Calculated properties

pristine β-Ga2O3(010), ligand transfer O* + Hacac → O-H* + acac*, which hands acac to a top Ga atom (originally bonded to 3 O), 1.37 nm² supercell | r²SCAN+rVV10 (remark: the surface is metastable, as it has a lower form) | length of the new O-Ga bond in the product 2.30 Å | length of the new H-O bond in the product 0.96 Å